Simulation summary

Crystal, Space group, Theory, net spin moment [μB per atom]
orthorhombic RaPdSi, "Pnma, orthorhombic", DFT-r2SCAN, 0.0
CsCl-type CsI, -, r²SCAN+rVV10, 0.0